First-principles data

Al1 As4 Ga5 N2 (Cm, no. 8), uniaxially strained by -1.5% along [001]
functional: PET-OMAD-S (machine-learned potential)
energy relative to the unstrained cell: 1.889 meV/atom
uniaxial stress, positive in tension: -2.269 GPa

lanthanum vanadium nickel oxide (La2VNiO6) (R-3, no. 148), biaxially strained by +1% in the (0001) plane
functional: PET-OMat-S (machine-learned potential)
remark: not the ground state
energy relative to the unstrained cell: 2.278 meV/atom
mean in-plane stress, positive in tension: 2.984 GPa